According to DFT (r2SCAN), the (01-12) facet of HfW3C4 (R3m) has an E_surf of 2.9 J/m^2.

According to DFT (r2SCAN), the (100) facet of Ca3Sn2O7 (Cmc2_1) has an E_surf of 1.0 J/m^2.